DFT results

formula  space group  theory  result
BiSr$_{6}$O$_{8}$  No. 225  r2SCAN  interband ε$_{2}$ at 3 eV 0.25; interband ε$_{2}$ at 5 eV 2.6
Y2RuSnSi  C2/m  r2SCAN  400–700 nm absorption cross section per volume of a sphere in water in the small-particle limit 14 μm²/μm³; 700–1350 nm absorption cross section per volume of a sphere in water in the small-particle limit 6.2 μm²/μm³